compound	case	method	remark	result
amorphous InGaZnO4 surface at a coverage of 6.9 OH per nm²	C atom (bonded to H and 2 C; one of 3 alike) of intact adsorbed pyridine, areal coverage of 0.86 per square nanometer	r2SCAN ΔSCF on r2SCAN+rVV10 geometries	its lab check passed, but had no case like this; one small patch, and a learned potential made the glass; the surface is metastable, as it has a lower form; a bond of the surface opens	binding energy Eb of the carbon 1s level with respect to the vacuum level of the surface without adsorbates (calibrated to one measured line) 290.24 eV
isolated neutral C–Zr diatomic system	state: lowest found, energy reference: free atoms	scalar-relativistic MP2	not checked against measurements; less sure, as one determinant describes the pair poorly	interaction potential at an internuclear distance of 0.9 Å 62.34 eV
hydrogenated amorphous silicon carbide (SiC:H) with 42% H (modelled as Si40C44H60)	reaction Si-C + NH3 → Si-NH2 + H-C of one molecule with one Si-C bond, at one 1.91 Å bond picked as typical, with the attacked Si bonded to 4 C, and the leaving C to 1 H and 3 Si at angles of 107°, 111° and 115° to the bond	r2SCAN on r2SCAN+rVV10 geometries	barely checked against measurements; the glass is a bond-switching model; probably about 0.2 eV too low, to judge by coupled cluster on molecules	transition-state energy relative to the gas-phase molecule and pristine glass 4.13 eV; energy barrier relative to the most stable pre-reaction complex at the bond 1.97 eV
Ru(0001) with 25% of its top-layer atoms replaced by Pd	-	r2SCAN+rVV10	the added element's arrangement is assumed	work function Φ 5.09 eV